Compound	System	Functional	Remark	¹⁷O quadrupole coupling C_Q (eQV_zz/h) [MHz]
low-density a-InGaZnO4 (ρ = 5.24 g/cm³)	O atom (bonded to 1 In, 1 Ga and 1 Zn; 2.42 Å from the defect) at an O vacancy (charge +2; the missing O was bonded to 1 In, 1 Ga and 1 Zn; nearest metals In at 2.3 Å, Zn at 2.4 Å, Ga at 2.8 Å, In at 3.1 Å and Ga at 3.4 Å)	LAK on r2SCAN geometries	such values missed their lab check; a learned potential made the glass	4.68